First-principles data

formula  case  method  remark  thermochemical threshold at 0 K [eV]
neutral loss of SH on electron ionization of gaseous LaCl₂(SH) (products: LaCl₂⁺ + SH + 2 e⁻)  -  CCSD(T)//ωB97X-D3(BJ)  not checked against measurements  9.90
gas-phase dissociative ionization e⁻ + RhCp(NCMe) → RhCp + MeCN⁺ + 2 e⁻  NCMe: acetonitrile  B2GP-PLYP-D3(BJ)//ωB97X-D3(BJ)  not checked against measurements  13.26
gas-phase ion-pair formation e⁻ + HfCl(OMe) → HfCl⁺ + OCH3⁻ + e⁻  -  PBE0-D3(BJ)//ωB97X-D3(BJ)  not checked against measurements; the spin-orbit correction may lower a closed shell slightly too much  10.70
the gas-phase dissociative ionization e⁻ + Si(CF3)Cl3 → SiCl3 + CF3⁺ + 2 e⁻  -  B2GP-PLYP-D3(BJ)//ωB97X-D3(BJ)  not checked against measurements  12.59
gas-phase dissociative ionization e⁻ + n-C6H14 → nPr⁺ (rearranged) + nPr + 2 e⁻  parent molecule: hexane  PBE0-D3(BJ)//ωB97X-D3(BJ)  -  10.79
gas-phase dissociative electron attachment e⁻ + HfCp(OMe) → HfCp + OCH3⁻  -  r2SCAN-D4//ωB97X-D3(BJ)  not checked against measurements  3.77
the gas-phase dissociative electron attachment e⁻ + SnF3Br → SnF2Br + F⁻  -  CCSD(T)//ωB97X-D3(BJ)  not checked against measurements  1.34
the gas-phase dissociative electron attachment e⁻ + PH2(NHtBu) → PH(NHtBu) + H⁻  -  CCSD(T)//ωB97X-D3(BJ)  not checked against measurements  2.46
gas-phase dissociative ionization e⁻ + ZnH(OiPr) → Zn(OiPr)⁺ + H + 2 e⁻  -  PBE0-D3(BJ)//ωB97X-D3(BJ)  not checked against measurements  11.33
dissociative electron attachment to gas-phase InHI yielding H⁻ and InI  -  PBE0-D3(BJ)//ωB97X-D3(BJ)  not checked against measurements  0.28
the gas-phase dissociative electron attachment e⁻ + InMe(OEt) → In(OEt) + CH3⁻  -  CCSD(T)//ωB97X-D3(BJ)  not checked against measurements  0.54
gas-phase dissociative ionization e⁻ + Al(nPr)Cl2 → Al(nPr)Cl + Cl⁺ + 2 e⁻  -  PBE0-D3(BJ)//ωB97X-D3(BJ)  not checked against measurements  17.93
gas-phase dissociative electron attachment e⁻ + GeEtCl2 → GeCl2 + C2H5⁻  -  B2GP-PLYP-D3(BJ)//ωB97X-D3(BJ)  not checked against measurements  1.51
neutral loss of NO on electron ionization of gaseous Fe(CO)(NO) (products: Fe(CO)⁺ + NO + 2 e⁻)  -  PBE0-D3(BJ)//ωB97X-D3(BJ)  not checked against measurements  9.02
the gas-phase dissociative ionization e⁻ + NbMe → Nb⁺ + CH3 + 2 e⁻  -  B2GP-PLYP-D3(BJ)//ωB97X-D3(BJ)  not checked against measurements; an atom's spin-orbit lowering may be too small  9.22
gas-phase dissociative electron attachment e⁻ + FeCpEt(CO) → FeEt(CO)⁻ + Cp  -  PBE0-D3(BJ)//ωB97X-D3(BJ)  not checked against measurements; the double hybrid and the other functionals disagree; a ground state's spin is unsure  2.04
gas-phase electron-impact dissociative ionization e + CI₄ → CI₃⁺ + I + 2e  -  PBE0-D3(BJ)//ωB97X-D3(BJ)  -  8.99
gas-phase dissociative ionization e⁻ + ZnH(SiMe3) → ZnH⁺ + SiMe3 + 2 e⁻  -  r2SCAN-D4//ωB97X-D3(BJ)  not checked against measurements  10.79
gas-phase dissociative ionization e⁻ + GeMeI3 → GeI3⁺ + CH3 + 2 e⁻  -  r2SCAN-D4//ωB97X-D3(BJ)  not checked against measurements  10.32
gas-phase dissociative ionization e⁻ + Ti(NMe2)2(OH) → Ti(NMe2)(OH)⁺ + NMe2 + 2 e⁻  -  PBE0-D3(BJ)//ωB97X-D3(BJ)  not checked against measurements  9.58
the gas-phase ion-pair formation e⁻ + Zn(OSiMe3)2 → Zn(OSiMe3)⁺ (rearranged) + OSiMe3⁻ + e⁻  -  r2SCAN-D4//ωB97X-D3(BJ)  not checked against measurements  7.61
the gas-phase dissociative ionization e⁻ + TeHBr → TeBr⁺ + H + 2 e⁻  -  CCSD(T)//ωB97X-D3(BJ)  not checked against measurements  11.23
dissociative electron attachment to gas-phase MoOClBr yielding Br⁻ and MoOCl  -  ωB97M-V//ωB97X-D3(BJ)  not checked against measurements  0.48
gas-phase dissociative electron attachment e⁻ + ScCp → Sc + Cp⁻  -  PBE0-D3(BJ)//ωB97X-D3(BJ)  not checked against measurements  2.04
gas-phase dissociative electron attachment e⁻ + TiCpF → TiF⁻ + Cp  -  B2GP-PLYP-D3(BJ)//ωB97X-D3(BJ)  not checked against measurements  3.62
dissociative electron attachment to gas-phase AlCl₃(AsH₃) yielding Cl⁻ and AlCl₂(AsH₃)  -  ωB97M-V//ωB97X-D3(BJ)  not checked against measurements  1.67
the gas-phase dissociative ionization e⁻ + GeMe(CF3) → Ge(CF3) + CH3⁺ + 2 e⁻  -  ωB97M-V//ωB97X-D3(BJ)  not checked against measurements  12.57
CO⁺ + RhF(CO)₂ + 2e⁻ fragmentation channel of gas-phase RhF(CO)₃ under electron impact  -  B2GP-PLYP-D3(BJ)//ωB97X-D3(BJ)  not checked against measurements  15.33
gas-phase dissociative attachment (e + AlCl(NCO) → NCO + AlCl⁻)  -  r2SCAN-D4//ωB97X-D3(BJ)  not checked against measurements  3.07
gas-phase dissociative ionization e⁻ + HfCp2(OH) → HfCp2⁺ + OH + 2 e⁻  -  ωB97M-V//ωB97X-D3(BJ)  not checked against measurements  10.79
dissociative electron attachment to gas-phase GeF₂(OH) yielding F⁻ and GeF(OH)  -  ωB97M-V//ωB97X-D3(BJ)  not checked against measurements  -0.47
electron-attachment-induced fragmentation of vapor-phase CH₃I into CH₃⁻ and neutral I  -  CCSD(T)//ωB97X-D3(BJ)  not checked against measurements  2.26